We ran r2SCAN+U on AlTiBO5 [P-1, No. 2] and found that its volume is 8.9 Å³/atom.